Computed values

Within r2SCAN ΔSCF on r2SCAN+rVV10 geometries, an N atom (bonded to 2 C and Zr, and to Hf of the surface; one of 2 alike) of intact adsorbed Zr(NMe2)4 on bare monoclinic HfO2(-111) (coverage 0.76 per nm²) (remark: not checked against measurements) is found to have a N 1s core-electron binding energy shift (ΔCEBE) from N attached to 2 C and one Zr in gaseous Zr(N(CH3)2)4 of -0.03 eV, a N 1s initial-state CLS (vs. N bonded to 2 C and Zr in gas-phase TDMAZr) of 0.92 eV and a screening part of the nitrogen 1s chemical shift, ref. N bound to 2 C and Zr in gaseous TDMAZ of -0.95 eV.